First-principles data

compound	case	method	remark	decadic logarithm of the uptake rate ratio r(Co(0001))/r(SiO2) at 150 °C
clean Co(0001) vs. amorphous SiO2 with 4.1 OH/nm²	initial uptake of tricarbonyl(trimethylenemethane)ruthenium after the inhibitor acetylacetone (enol) (100 Pa; a full layer wherever it stays), precursor at 10 Pa	transition-state theory on r2SCAN+rVV10 (no better than guessing on published processes)	this method missed its lab check on sticking probabilities; first steps on ideal surfaces, not a film's selectivity; one patch of a glass that a learned potential made; the reference surface relaxed to a lower form; the slab has a lower form; this approach missed its lab check on selectivity; uptake on Co(0001) is rough	-12.2